Simulation summary

Rb2PaU2Se6 (C2/m)
functional: r2SCAN+rVV10
formation energy from the elements: -1.62 eV/atom

Rb2CuPu3O12 (P-1)
functional: r2SCAN+U
mean Bader effective charge QB of Rb: 0.92 e
mean Bader effective charge QB of Cu: 1.33 e
mean Bader effective charge QB of Pu: 2.75 e
mean Bader effective charge QB of O: -0.95 e

VW6Mo (Cmmm)
functional: DFT (r2SCAN)
absorption cross section per unit volume of a small sphere in water from 400 to 700 nm: 11 μm²/μm³
absorption cross section per unit volume of a small sphere in water from 700 to 1350 nm: 4.2 μm²/μm³

CaMg3Cu8 (R3m)
functional: DFT (r2SCAN)
elastic tensor component C11: 154 GPa
elastic tensor component C12: 69.3 GPa
elastic tensor component C13: 62.4 GPa
elastic tensor component C33: 149 GPa
elastic tensor component C44: 34.9 GPa
elastic tensor component C14: -7.3 GPa

HfIr3B4 (P63/m)
functional: DFT (r2SCAN)
electronic DOS at the Fermi energy: 0.29 per eV per atom

CaFe2Al10 (Cmcm)
functional: DFT (r2SCAN)
magnetic moment at the Fe site: 1.15 μB

Sc7Hf (Immm)
functional: DFT (r2SCAN)
N_3d(EF) of Sc in states/(eV·Sc atom): 0.91
N_5d(EF) of Hf in states/(eV·Hf atom): 1.21

TlAcSn2Cl8 (P-1)
functional: r2SCAN+rVV10
electric field gradient Vzz at Tl: -8.99 ×10²¹ V/m²
ηQ(Tl): 0.33
electric field gradient Vzz at Ac: -26.6 ×10²¹ V/m²
ηQ(Ac): 0.81
electric field gradient Vzz at Sn: -16.1 ×10²¹ V/m²
ηQ(Sn): 0.07

OsOBrCl (Imm2)
functional: r2SCAN+rVV10
in-plane effective electron mass m*e,∥: 0.22 m0
conduction-band density-of-states effective mass: 3.6 m0
Nc at room temperature: 1.7e+20 cm^-3
CB1–CB2 separation within the CBM spin channel: 0.00 eV
mh*: 0.45 m0
in-plane effective mass of holes: 0.30 m0

Li2ReF6 (P42/mnm)
functional: hybrid DFT (HSE06)
theoretical band gap Eg: 4.03 eV

La3MnWO6S3 (P63/m)
functional: DFT (r2SCAN)
crystal density: 6.53 g/cm^3

K2Mn3(AsO4)3 (C2/c)
functional: r2SCAN+U
mean Bader effective charge QB of K: 0.86 e
mean Bader effective charge QB of Mn: 1.70 e
mean Bader effective charge QB of As: 2.81 e
mean Bader effective charge QB of O: -1.27 e